First-principles data

(101)-oriented α-cristobalite SiO2 with a single-silanol surface concentration of 4.9 × 10¹⁴ cm⁻², C atom (in C7H15N2, which has no bond to the surface; bonded to 3 H and N; one of 2 alike) of reacted N,N'-dimethyl-2,4-pentanediimine (enamine) (turned into C7H15N2 (with H from the slab, with no bond to the surface)), surface concentration Γ = 0.61 nm⁻²; r2SCAN on r2SCAN+rVV10 geometries (remark: other products may be lower); Bader charge on C in the ground state 0.33 e; final-state partial charge on C from Bader analysis, including the charge of the core hole -0.76 e; change in adsorbate Bader electron population from the ground state to the core-hole state (overestimates electron transfer) 0.07; range (max − min) of C 1s shifts over like atoms in the initial-state approximation 0.12 eV